DFT results

SCAN+rVV10 predicts that the (010) surface of TaNb2 (Cmmm) (6.9 Å thick) has a density of states within about 0.2 eV of the Fermi level of 1.313 states/eV per atom.
vdW-DF-C09 predicts that a neutral vacancy on the Nb sublattice (site 4 of 4) in TaNb2P3 (Cm) (48-atom simulation cell, with respect to the elemental phases) (remark: doubtful: it includes the strain energy of another functional's geometry) has a defect formation energy of 4.76 eV.
SCAN gives Ti2RuPt5 (Pbam) a density of states within about 0.4 eV of the Fermi level of 0.467 states/eV per atom.
r2SCAN+D3(BJ) predicts that substitutional Se on the S site (site 4 of 4) in TaSn3S8 (P-3m1) (substitution level 1/24) has a substitution energy of 0.34 eV.